According to r2SCAN+U, Cu2Zn2MnSnO6 (space group Pm) has a largest local moment of 4.24 μB, a μ_0M_s of 0.00 T and an energy by which FM order is favored over the best competing order of -3 meV per magnetic atom.
At the r2SCAN+rVV10 level, MgNb2N4 (space group Ima2, no. 46) shows a formation energy of -1.17 eV per atom.
At the r2SCAN level, Cu2TiO4 (space group P-1) shows a largest local moment of 0.62 μB, a μ_0M_s of 0.00 T and an energy by which FM order is favored over the best competing order of -28 meV per magnetic atom.
According to r2SCAN, Ga3WN5 (space group P21, no. 4) has a V/N of 13.1 A^3/atom.
At the r2SCAN level, Ba2LaTc2O6N (space group I4/mmm, no. 139) shows a volumetric mass density of 6.98 g/cc, an E_hull (compound itself excluded from the hull) of 81 meV per atom and a cohesive energy of 5.87 eV per atom.
At the r2SCAN+rVV10 level, AlNbMoO7 (space group P21/m) shows a net magnetic moment μ of 0.00 μB/atom.
According to r2SCAN+rVV10, LaHfSbO6 (space group P2/c, no. 13) has a net magnetic moment μ of 0.00 μB/atom.
According to r2SCAN+rVV10, Co2MnO5(OH) (space group Cm) has a net magnetic moment μ of 0.00 μB/atom.